Compound; Space group; Case; Theory; Remark; Surface energy [J/m²]
Cu16Hg7OsSi8Te24S8 (001); Cm; -; r2SCAN+rVV10; -; 0.5
zinc-blende BAs (210); -; -; r2SCAN+rVV10; may be polar; 2.0
Ti2NbSi (010); Cmcm; -; DFT (r2SCAN); -; 2.2
Gd3B2N4 (121); Immm; -; DFT (r2SCAN); -; 1.4
A15 V3Si (321); -; -; DFT (r2SCAN); -; 2.6
CaAg2Te2 (101); Pnma; -; r2SCAN+rVV10; -; 0.5
CaYPt4Si4 (201); P4mm; -; DFT (r2SCAN); -; 1.3
BiSb3O4Br4 (001); Amm2; -; r2SCAN+rVV10; -; 0.2
Mn3Al2B2 (101); Cmmm; -; DFT (r2SCAN); -; 1.9
B2 CuBe (100); -; -; DFT (r2SCAN); -; 2.1
HgInAlSe4 (101); I-4; -; r2SCAN+rVV10; -; 0.6
Mg3Rh2Al (331); Fd-3m; -; DFT (r2SCAN); -; 1.4
GeSiS3; P21/c; (100) surface; r2SCAN+rVV10; -; 0.1
YCuTe2 (100); P2/m; -; DFT (r2SCAN); -; 0.1
SrGaGe2 (10-11); P-3m1; -; r2SCAN+rVV10; -; 0.8
Hf2Te3 (10-11); R-3; -; r2SCAN+rVV10; -; 0.8
Zn2TeS (110); I-42d; -; DFT (r2SCAN); -; 0.4
NiWO4 (11-1); P2_1/c; -; r2SCAN+U+rVV10; -; 0.7
Ti3C2 (01-12); P-3m1; -; DFT (r2SCAN); -; 2.0
rhombohedral perovskite LaAlO3 (12-32); -; -; DFT (r2SCAN); -; 1.6
PrRhSi2 (101); Cmcm; -; DFT (r2SCAN); -; 1.4
α-FeF3 (10-14); -; -; r2SCAN+U; -; 0.8
Cd2Sn2SbAs3 (31-1); C2; -; r2SCAN+rVV10; -; 0.6
byströmite (MgSb2O6); -; (201)-oriented surface; DFT (r2SCAN); -; 1.6
ZnGaPbSb3 (015); Imm2; -; r2SCAN+rVV10; -; 0.6
B19 MoIr; Pmma; (101) surface; DFT (LDA); -; 3.6
Mg2Ni2Ta2O9 (10-10); P-3c1; -; r2SCAN+U; -; 1.3
Mg7Tl5 (112); Cmmm; -; r2SCAN+rVV10; -; 0.6
CaTm2Te4 (001); P2/m; -; DFT (r2SCAN); -; 0.4
CeRhZn2 (130); Cmcm; -; DFT (r2SCAN); -; 1.3
NaGaCl4 (001); P2_12_12_1; -; DFT (r2SCAN); -; 0.1
MgCd2Se2S (100); Cmc2_1; -; DFT (r2SCAN); -; 0.4